DFT results

We ran DFT-PBEsol on an isolated W atom on Cu(111) precovered with 1/4 monolayer of N (remark: the same calculation in r2SCAN+rVV10 missed its lab check on metal adatoms; the adatom is metastable, as it's lower once it enters or rearranges the surface; the added element's arrangement is assumed) and found that its adsorption energy referenced to the isolated gas-phase atom (negative if bound) is -10.85 eV. When a substitutional tin impurity neighboring a substitutional beryllium impurity in cubic diamond (C) (lowest-energy configuration for each charge state) is calculated with DD-r2SCAN, the minimum eigenvalue of the elastic dipole tensor P(q = +1), electron chemical potential at the VBM (positive for a defect that expands the host) is 23.7 eV, the intermediate principal value of the elastic dipole tensor (positive = expansive) for charge state +1, Fermi level at the VBM is 51.8 eV and the maximum principal elastic dipole, charge +1, E_F − E_VBM = 0 (positive for expansion) is 60.2 eV.